DFT (r2SCAN) gives a Ge dangling bond (backed by two Ge and one Si) with added NH2 near the interface of SiO2 on relaxed Si0.25Ge0.75(001) (0.5 Å into the Si0.25Ge0.75 from interface 2) (remark: one site in one model; the site was built around H, so may be tight; a lower structure may be missing; not checked against measurements) an E_b (positive if bound) relative to an isolated NH2 radical at fixed charge 0 of 2.98 eV, a binding energy (positive if bound) relative to a free NH2 radical, Fermi level at the VBM of Si0.25Ge0.75 of 2.77 eV, an energy released on binding a free NH2 radical, Fermi level at the middle of the Si0.25Ge0.75 band gap of 2.54 eV and a binding energy (positive if bound) relative to a free NH2 radical, Fermi level at the CBM of Si0.25Ge0.75 of 2.30 eV.